C4H6N2O [C2/c]
functional: r2SCAN+rVV10
2p-projected electron count per C site in the occupied bands: 2.6
mean energy of the filled carbon 2p states measured from the valence band edge: -5.00 eV
1s-projected electron count per H site in the occupied bands: 0.6
mean energy of the filled hydrogen 1s states measured from the valence band edge: -6.24 eV
2p-projected electron count per O site in the occupied bands: 4.7
mean energy of the filled oxygen 2p states measured from the valence band edge: -3.68 eV

BaCa2Zn2Ga2 [R-3m]
functional: r²SCAN
enthalpy of formation: -0.41 eV per atom

La3Fe2N6 [I4/mmm]
functional: r²SCAN
d_NN(Fe–N): 1.82 Å
d_NN(La–N): 2.54 Å

WMo4Al [C2/m]
functional: r²SCAN
mean net atomic charge of W from Bader analysis: -0.15 e
mean net atomic charge of Mo from Bader analysis: -0.19 e
mean net atomic charge of Al from Bader analysis: 0.90 e